Simulation summary

Task: estimate the r2SCAN result for beta-bismuth tetratitanate.
Answer: average high-frequency dielectric constant ε∞ 6.17

Q: What does HSE06 + SOC give for Y5ScN6 (C2/m)?
A: The intrinsic electrical conductivity in the most conductive direction divided by the relaxation time at 600 K is 0.00034 ×10¹⁸ per Ω m s, the intrinsic electrical conductivity in the most conductive direction divided by the relaxation time at 900 K is 0.019 ×10¹⁸ per Ω m s, the σ2/τ (undoped, 600 K) is 0.00034 ×10¹⁸ per Ω m s, the σ2/τ (undoped, 900 K) is 0.019 ×10¹⁸ per Ω m s, the σ3/τ (undoped, 600 K) is 0.00034 ×10¹⁸ per Ω m s and the σ3/τ (undoped, 900 K) is 0.019 ×10¹⁸ per Ω m s.

Task: estimate the r2SCAN result for AuAsO3 (C2/m, No. 12) (evaluated at temperature T = 600 K).
Answer: wavenumber below which modes carry 50% of the heat in a polycrystal with 100 nm grains 95 1/cm and wavenumber below which modes carry 90% of the heat in a polycrystal with 100 nm grains 305 1/cm

Q: What does r2SCAN give for Ga2YLaO6 (Pmc21, No. 26) (evaluated at temperature T = 300 K)?
A: The third-order force as a percentage of the second-order force for classical thermal displacements is 14, the percentage share of four-phonon interactions in the scattering of heat-conducting phonons is 4 and the coherence contribution to lattice thermal conductivity in percent is 12.

Task: estimate the r2SCAN+rVV10 and r2SCAN result for YSiTe3 (P-31m, No. 162).
Answer: position of the strongest infrared absorption band 141 1/cm, integrated IR intensity (strongest peak) 522 km/mol, total infrared absorption intensity 1087 km/mol and highest polar LO phonon frequency 361 1/cm

Q: What does r2SCAN give for lithium iron nitride (Li3FeN2) (Ibam, No. 72)?
A: The lithium phonon band centre is 425 1/cm, the iron phonon band centre is 265 1/cm and the nitrogen phonon band centre is 460 1/cm.

Task: estimate the HSE06 + SOC result for electrons in BaAl(BO3)F2 (P63/m).
Answer: thermoelectric power at 900 K and a carrier density of 1e+18 cm⁻³ -543 μV/K, thermoelectric power at 900 K and a carrier density of 1e+19 cm⁻³ -347 μV/K, thermoelectric power at 900 K and a carrier density of 1e+20 cm⁻³ -173 μV/K and thermoelectric power at 900 K and a carrier density of 1e+21 cm⁻³ -97 μV/K

Task: estimate the r2SCAN + SOC result for SnHgRb2Te4 (I-42m, No. 121) (remark: The undoped crystal's own electrons and holes change the coefficient by 10 μV/K or more up to 10¹⁸ per cm³ at 600 K and up to 10¹⁹ at 900 K, and the second set's often at heavier doping and lower temperature too. Those values, of which some even have their sign reversed, hang on the gap, and on giving electrons and holes the same relaxation time. r2SCAN usually makes a gap too narrow. HSE06 gives these bands a gap of 1.00 eV).
Answer: intrinsic Seebeck coefficient at 300 K with DOS scattering -970 μV/K, intrinsic Seebeck coefficient at 600 K with DOS scattering -535 μV/K and intrinsic Seebeck coefficient at 900 K with DOS scattering -368 μV/K

Task: estimate the r2SCAN + SOC result for electrons in Al4Sr3O9 (P-1, No. 2).
Answer: maximum S²σ/τ at 300 K 2.7 ×10¹⁰ W/(m K² s), maximum S²σ/τ at 600 K 7.5 ×10¹⁰ W/(m K² s) and maximum S²σ/τ at 900 K 13 ×10¹⁰ W/(m K² s)

Q: What does r2SCAN give for ScInB2O6 (R-3, No. 148)?
A: The frequency of the most intense Raman mode is 376 1/cm, the percentage contribution of the strongest mode to the total integrated Raman intensity is 43, the scattering efficiency per unit path length and solid angle of the strongest Raman peak is 67 ×10⁻⁹ per cm per sr, the total Raman scattering efficiency is 150 ×10⁻⁹ per cm per sr and the average high-frequency dielectric constant ε∞ is 3.54.

Q: What does r2SCAN+U give for FeMnLiF6 (P321, No. 150)?
A: The isochoric specific heat capacity (298 K) is 0.818 J/g·K.

Task: estimate the r2SCAN+rVV10 and r2SCAN result for TiOF2 (C2221) (remark: signs depend on the cell's orientation).
Answer: piezoelectric polarisation per unit strain, e14 0.20 C/m², piezoelectric polarisation per unit strain, e25 0.64 C/m² and piezoelectric polarisation per unit strain, e36 -0.52 C/m²

Task: estimate the r2SCAN result for ordered Mg0.8Hg0.2S (R3m, No. 160).
Answer: frequency of the most intense Raman mode 205 1/cm, percentage contribution of the strongest mode to the total integrated Raman intensity 28, scattering efficiency per unit path length and solid angle of the strongest Raman peak 120 ×10⁻⁹ per cm per sr, total Raman scattering efficiency 430 ×10⁻⁹ per cm per sr and average high-frequency dielectric constant ε∞ 4.47

Q: What does HSE06 + SOC give for holes in gold monosulfide (AuS) (C2/m, No. 12)?
A: The maximum S²σ/τ at 300 K is 9.6 ×10¹⁰ W/(m K² s), the maximum S²σ/τ at 600 K is 30 ×10¹⁰ W/(m K² s) and the maximum S²σ/τ at 900 K is 60 ×10¹⁰ W/(m K² s).

Q: What does HSE06 + SOC give for Ir2SrGe2 (I4/mmm, No. 139)?
A: The intrinsic conductivity per unit relaxation time (σ/τ) at T = 300 K is 380 ×10¹⁸ per Ω m s, the intrinsic conductivity per unit relaxation time (σ/τ) at T = 600 K is 380 ×10¹⁸ per Ω m s and the intrinsic conductivity per unit relaxation time (σ/τ) at T = 900 K is 380 ×10¹⁸ per Ω m s.

Task: estimate the r2SCAN result for ordered Ge0.4375Si0.5625 (Pm, No. 6) (evaluated at temperature T = 300 K).
Answer: median phonon mean free path for heat conduction 650 nm, v_median of heat-carrying phonons 3.3 km s⁻¹ and median lifetime of the phonons responsible for heat conduction 170 ps

Q: What does r2SCAN give for B19 MoIr (Pmma) (at 600 K)?
A: The median phonon mean free path for heat conduction is 16 nm, the v_median of heat-carrying phonons is 1.9 km s⁻¹ and the median lifetime of the phonons responsible for heat conduction is 8.7 ps.

Q: What does r2SCAN+U give for manganese(IV) selenite (Mn(SeO3)2) (P21/c, No. 14)?
A: The high-frequency edge of the phonon DOS is 829 1/cm, the centroid of the phonon DOS is 401 1/cm, the Debye temperature from the first moment of the phonon density of states is 768 K, the largest phonon DOS gap is 56 1/cm, the vibrational zero-point energy is 74.5 meV/atom and the isochoric specific heat capacity (298 K) is 0.524 J/g·K.

Q: What does r2SCAN give for YZnPO (R-3m)?
A: The specific heat capacity at 300 K is 0.440 J/g·K.

Task: estimate the HSE06 result for the O 1s core level of Pd(NO3)2 (P21/c).
Answer: VBM-referenced binding energy (BE) 530.15 eV

Q: What does r2SCAN give for IrPdCaO6 (P-31c, No. 163) (evaluated at temperature T = 600 K)?
A: The 50% quantile of the κL-weighted phonon frequency distribution is 81 1/cm and the 90% quantile of the κL-weighted phonon frequency distribution is 159 1/cm.

Task: estimate the r2SCAN + SOC result for holes in V5Tl3O14 (P31m, No. 157).
Answer: thermoelectric power at 600 K and a carrier density of 1e+18 cm⁻³ 749 μV/K, thermoelectric power at 600 K and a carrier density of 1e+19 cm⁻³ 551 μV/K, thermoelectric power at 600 K and a carrier density of 1e+20 cm⁻³ 352 μV/K and thermoelectric power at 600 K and a carrier density of 1e+21 cm⁻³ 150 μV/K

Task: estimate the r2SCAN+U result for MnCrO4 (Cmcm).
Answer: one-dimensional rms displacement of Mn atoms at 0 K 0.045 Å, one-dimensional rms displacement of Cr atoms at 0 K 0.039 Å and one-dimensional rms displacement of O atoms at 0 K 0.062 Å

Task: estimate the r2SCAN result for GaCuLaSrO5 (Cm, No. 8).
Answer: √⟨u_a²⟩ of Sr at 298 K 0.083 Å, square root of the b-axis mean-square displacement of Sr at 298 K 0.075 Å, root-mean-square displacement of strontium along the c axis at 298 K 0.083 Å, √⟨u_a²⟩ of La at 298 K 0.079 Å, square root of the b-axis mean-square displacement of La at 298 K 0.073 Å and root-mean-square displacement of lanthanum along the c axis at 298 K 0.081 Å

Q: What does r2SCAN+rVV10 give for Ga2Se2S (I41md, No. 109) (remark: without LO-TO splitting)?
A: The highest-frequency Γ mode without LO–TO splitting is 380 1/cm.

Task: estimate the r2SCAN+rVV10 result for CeRbS2 (R-3m, No. 166).
Answer: high-frequency edge of the phonon DOS 282 1/cm, frequency of the highest longitudinal optical (LO) mode at the Γ point 282 1/cm, centroid of the phonon DOS 148 1/cm, Debye temperature from the first moment of the phonon density of states 284 K, largest phonon DOS gap 28 1/cm and vibrational zero-point energy 27.6 meV/atom

Q: What does r2SCAN + SOC give for holes in β-tellurium monoiodide (remark: The undoped crystal's own electrons and holes change the coefficient by 10 μV/K or more up to 10¹⁸ per cm³ at 600 K and up to 10¹⁹ at 900 K, and the second set's often at heavier doping and lower temperature too. Those values, of which some even have their sign reversed, hang on the gap, and on giving electrons and holes the same relaxation time. r2SCAN usually makes a gap too narrow. HSE06 gives these bands a gap of 1.11 eV)?
A: The maximum S²σ/τ at 300 K is 9.0 ×10¹⁰ W/(m K² s), the maximum S²σ/τ at 600 K is 19 ×10¹⁰ W/(m K² s) and the maximum S²σ/τ at 900 K is 25 ×10¹⁰ W/(m K² s).

Task: estimate the r2SCAN result for Li2VO6P (Pna21, No. 33) (remark: signs depend on the cell's orientation).
Answer: NLO coefficient d32 -3.27 pm/V, NLO coefficient d31 2.05 pm/V and NLO coefficient d33 0.32 pm/V

Task: estimate the r2SCAN + SOC result for electrons in BiAsSe3 (P21/m, No. 11) (remark: The undoped crystal's own electrons and holes change the coefficient by 10 μV/K or more up to 10¹⁸ per cm³ at 300 K, up to 10¹⁹ at 600 K and up to 10²⁰ at 900 K, and the second set's often at heavier doping and lower temperature too. Those values, of which some even have their sign reversed, hang on the gap, and on giving electrons and holes the same relaxation time. r2SCAN usually makes a gap too narrow. HSE06 gives these bands a gap of 0.30 eV).
Answer: maximum S²σ/τ at 300 K 7.1 ×10¹⁰ W/(m K² s), maximum S²σ/τ at 600 K 16 ×10¹⁰ W/(m K² s) and maximum S²σ/τ at 900 K 23 ×10¹⁰ W/(m K² s)

Q: What does r2SCAN give for CdGeAsP (I212121, No. 24)?
A: The position of the strongest infrared absorption band is 334 1/cm, the integrated IR intensity (strongest peak) is 223 km/mol, the total infrared absorption intensity is 963 km/mol and the highest polar LO phonon frequency is 367 1/cm.

Q: What does r2SCAN give for half-Heusler SnRhTa?
A: The isochoric specific heat capacity (298 K) is 0.176 J/g·K.

Task: estimate the r2SCAN + SOC result for ScSiTe3 (P-31m, No. 162) (remark: The undoped crystal's own electrons and holes change the coefficient by 10 μV/K or more up to 10¹⁸ per cm³ at 600 K and up to 10¹⁹ at 900 K, and the second set's often at heavier doping and lower temperature too. Those values hang on the gap, and on giving electrons and holes the same relaxation time. r2SCAN usually makes a gap too narrow. HSE06 gives these bands a gap of 0.97 eV).
Answer: undoped electrical conductivity over relaxation time along the a axis at 300 K 3.6e-05 ×10¹⁸ per Ω m s, undoped electrical conductivity over relaxation time along the a axis at 600 K 0.034 ×10¹⁸ per Ω m s, undoped electrical conductivity over relaxation time along the a axis at 900 K 0.40 ×10¹⁸ per Ω m s, undoped conductivity σ along lattice vector c divided by scattering time τ at 300 K 3.6e-06 ×10¹⁸ per Ω m s, undoped conductivity σ along lattice vector c divided by scattering time τ at 600 K 0.0050 ×10¹⁸ per Ω m s and undoped conductivity σ along lattice vector c divided by scattering time τ at 900 K 0.079 ×10¹⁸ per Ω m s